Simulation summary

- Ba2Au6InGe (No. 12): DFT (r2SCAN) calculated band gap including spin-orbit coupling 0.00 eV
- KSn2I8 (No. 12): r2SCAN+rVV10 calculated band gap including spin-orbit coupling 0.00 eV
- Ca2PdAu6 (No. 164): DFT (r2SCAN) calculated band gap including spin-orbit coupling 0.00 eV
- V4W3Ru (No. 47): DFT (r2SCAN) calculated band gap including spin-orbit coupling 0.00 eV
- BaAg3Bi2 (No. 12): r2SCAN+rVV10 calculated band gap including spin-orbit coupling 0.00 eV
- U3NpOs2 (No. 8): DFT (r2SCAN) calculated band gap including spin-orbit coupling 0.00 eV
- Mn3Pd3Au2 (No. 47): DFT (r2SCAN) calculated band gap including spin-orbit coupling 0.00 eV
- Sr2Pt3In5 (No. 36): DFT (r2SCAN) calculated band gap including spin-orbit coupling 0.00 eV
- YBi2TaO8 (No. 65): hybrid DFT (HSE06) calculated band gap including spin-orbit coupling 0.00 eV
- MgIrP (No. 62): DFT (r2SCAN) calculated band gap including spin-orbit coupling 0.00 eV
- Ca2SnP (Cmcm): hybrid DFT (HSE06) calculated band gap including spin-orbit coupling 0.00 eV
- La3Ir2 (No. 164): DFT (r2SCAN) calculated band gap including spin-orbit coupling 0.00 eV
- NiNTe (No. 71): r2SCAN+rVV10 calculated band gap including spin-orbit coupling 0.00 eV
- La5Ir3 (No. 130): DFT (r2SCAN) calculated band gap including spin-orbit coupling 0.00 eV
- CaNiPaS4 (No. 11): hybrid DFT (HSE06) calculated band gap including spin-orbit coupling 0.00 eV
- CrRu5Ir6 (No. 65): DFT (r2SCAN) calculated band gap including spin-orbit coupling 0.00 eV
- Hf5Co2Bi2 (No. 64): DFT (r2SCAN) calculated band gap including spin-orbit coupling 0.00 eV
- La2Pt4Al3Ge (No. 115): DFT (r2SCAN) calculated band gap including spin-orbit coupling 0.00 eV
- Mg2Hf3Ag2 (No. 65): DFT (r2SCAN) calculated band gap including spin-orbit coupling 0.00 eV
- BaPd2PtAs2 (I4/mmm): DFT (r2SCAN) calculated band gap including spin-orbit coupling 0.00 eV
- rock-salt YSb (No. 225): hybrid DFT (HSE06) calculated band gap including spin-orbit coupling 0.00 eV
- YPt7Bi2P2 (No. 139): DFT (r2SCAN) calculated band gap including spin-orbit coupling 0.00 eV
- TaNb2W2Mo4 (No. 12): DFT (r2SCAN) calculated band gap including spin-orbit coupling 0.00 eV
- Ba10YBi9O30 (P-1): hybrid DFT (HSE06) calculated band gap including spin-orbit coupling 1.00 eV
- Tl9ThTe6 (No. 87): r2SCAN+rVV10 calculated band gap including spin-orbit coupling 0.00 eV
- Sr2Pd2Pt (No. 71): DFT (r2SCAN) calculated band gap including spin-orbit coupling 0.00 eV
- ThAsS (No. 129): hybrid DFT (HSE06) calculated band gap including spin-orbit coupling 0.00 eV
- Ta3Mo5 (No. 229): DFT (r2SCAN) calculated band gap including spin-orbit coupling 0.00 eV
- Ti4IrZn (No. 123): DFT (r2SCAN) calculated band gap including spin-orbit coupling 0.00 eV
- MgPt2Ga (I4/mmm): DFT (r2SCAN) calculated band gap including spin-orbit coupling 0.00 eV
- HfNiIrGa (No. 216): DFT (r2SCAN) calculated band gap including spin-orbit coupling 0.00 eV
- YSnSe (No. 129): hybrid DFT (HSE06) calculated band gap including spin-orbit coupling 0.00 eV